Computed values

- Ru(C2H5)Cp(CO)2 adsorbed on Ru(0001) precovered with 7.5 NH per nm², surface cell area 1.59 nm²: r2SCAN+rVV10//rev-vdW-DF2 (remark: the same calculation in rev-vdW-DF2 missed its lab check on clean surfaces; the layer has a lower arrangement that the search missed) shift in adsorption energy vs. the clean surface (positive if weaker) 0.78 eV
- OH on Ir(211) with 1.6 hfac nm⁻² preadsorbed, 1.82 nm² cell, hfac: hexafluoroacetylacetonate: rev-vdW-DF2 (remark: this method missed its lab check on clean surfaces; the clean surface's cell may differ in width) shift in adsorption energy vs. the clean surface (positive if weaker) 0.03 eV
- NH2 adsorbed on the Mo(321) surface precovered with 3.0 × 10^14 (CH3)3CN/cm², surface cell area 1.67 nm²: optB88-vdW//rev-vdW-DF2 (remark: the same calculation in rev-vdW-DF2 missed its lab check on clean surfaces; the layer has a lower arrangement that the search missed; the search may have missed a lower arrangement of the layer; the clean surface's cell may differ in width) shift in adsorption energy vs. the clean surface (positive if weaker) 0.20 eV
- Al(CH3)3 adsorbed on Rh(111) precovered with 11.9 Al per nm², 1.01 nm² cell: rev-vdW-DF2 (remark: this method missed its lab check on clean surfaces; an adsorbed state may be short-lived; the search may have missed a lower arrangement of the layer; it binds differently on the clean surface) shift in adsorption energy vs. the clean surface (positive if weaker) 1.63 eV